DFT results

a-SiO2 (4.1 OH/nm²), etch step (*O)3SiF + MeOH(g) → (*O)2SiF(OCH3) + *OH (MeOH breaking the Si-O back bond), at the Si atom initially bonded to one F (1.58 Å) and three O (1.60, 1.61, 1.63 Å), 1.63 Å bond cleaved, 1.45 nm² surface cell by HSE06-D3(BJ)//r²SCAN+rVV10 with a ωB97M-V cluster correction (remark: r2SCAN+rVV10 missed its lab check on barriers; one patch of a glass that a learned potential made; one site of one small amorphous model; the reference surface relaxed to a lower form; the surface is metastable, as it has a lower form) -> activation energy from the adsorbed state 1.50 eV, energy of the transition state with respect to the infinitely separated reactants 0.89 eV, reverse activation barrier 2.01 eV
a-MgSiO3, reaction Mg-O + H2O → Mg-OH + H-O of one molecule with one Mg-O bond, one site picked for a low TS, d(Mg–O) = 1.91 Å, CN(attacked Mg) = 5 O, CN(leaving O) = 1 Si + 2 Mg, angles to the bond at O = 88°, 170° by r²SCAN+rVV10 (remark: a learned potential made the glass) -> computed band gap at Γ of the host cell before the molecule is added 4.24 eV, computed supercell band gap at Γ with the unreacted molecule nearby 4.43 eV
amorphous gallium-zinc oxide (1:2 Ga:Zn), Ga atom (with a share of the trapped electrons; neighbours O at 1.82, 1.89 and 1.89 Å; nearest metal Ga at 2.52 Å; 1.57 Å from the defect) at an O vacancy (charge 0; the missing O was bonded to 2 Ga and 1 Zn; nearest metals Ga at 1.5 Å, Ga at 1.6 Å, Zn at 2.0 Å, Zn at 2.7 Å and Zn at 3.6 Å) by r2SCAN (remark: not checked against measurements; a learned potential made the glass; with the core hole its sign may differ) -> initial-state contribution to the Ga 1s binding energy shift from the average over Ga atoms in the defect-free film 0.12 eV, initial-state gallium 1s core-electron binding energy minus that of the same atom without the defect 0.36 eV
NH2 adsorbed on Rh(111) precovered with 1.3 (Cp) per nm², 1.57 nm² cell by optB88-vdW//rev-vdW-DF2 (remark: the same calculation in rev-vdW-DF2 missed its lab check on clean surfaces) -> formation energy ΔE_f with respect to gaseous NH3 and H2 -0.40 eV
OH-terminated α-Al2O3(0001) with a bridging-OH coverage of 15.3 per nm², reaction O-H* + WF6 → O-WF5* + HF (first ligand exchange), 1.37 nm² supercell by r²SCAN+rVV10 -> zero-point correction to the activation barrier (from an intermediate) -0.03 eV, ZPE correction to the transition state energy, referenced to the separated reactants -0.10 eV, change in zero-point energy on adsorption, before reaction -0.01 eV, zero-point vibrational energy (ZPVE) correction to the reaction energy between separated reactants and separated products -0.10 eV
bare Mo(110), reaction Mo(CO)6 → Mo(CO)5* + CO* at a full inhibitor layer of 1,2,4-triazole (bound by triazole → C2H3N3*; 2.6 per nm²), 1.54 nm² cell, gas at 10 Pa by transition-state theory on r²SCAN+rVV10 (remark: not checked against measurements; from a constrained structure, not a true saddle; other bonds change too; the inhibitors move aside, over an unknown barrier; the top may be a constrained point on the way into the layer; with estimated vibrations) -> log10 of the net rate per site in s⁻¹ at 150 °C, for this reaction in the absence of competing ones 3.7, log10 of the net rate per site in s⁻¹ at 250 °C, for this reaction in the absence of competing ones 2.8, log10 of the net rate per site in s⁻¹ at 350 °C, for this reaction in the absence of competing ones 2.1
Cl on O's site in amorphous In-Zn oxide (In:Zn = 5:1), at an O site originally bonded to In at 2.04 Å, In at 2.07 Å, In at 2.11 Å by HSE06 (relaxed in HSE06) (remark: a learned potential made the glass; not checked against measurements; one site in one model) -> transition level (+/-) below E_c -1.71 eV
monoclinic HfO2 in P21/c, C on O's site next to Ta on Hf's site, charge +3, at a 3-fold site of O, C1 symmetry by RPBE at r²SCAN's lattice (remark: the structure may be metastable in r2SCAN) -> average distance between the defect C atom and 2 neighboring O atoms 1.525 Å